intermetallic CaRhSn5 [P4/mmm] by DFT-HSE06 => C33 100.4 GPa, C44 27.76 GPa, Hill-averaged Poisson ratio 0.308, longitudinal sound velocity vl (polycrystalline) 3.830 km s⁻¹, vt (polycrystal) 2.018 km s⁻¹, elastic Debye temperature θD 232.3 K
LaBr2I [R-3m] by r2SCAN+D3(BJ) => mass density 5.184 g/cm³, mean NN distance 3.166 Å, lattice parameter a 5.217 Å, c-axis lattice parameter 34.70 Å, average Br-site bond length (first coordination sphere) 3.281 Å
CdI2-type VI2 [P-3m1], -3% uniaxial strain along [1-100] by rVV10 => net magnetic moment μ 1.00 μ_B/atom
Ru2GeZn [P4/mmm] by optB86b-vdW => heat of formation -0.09 eV/atom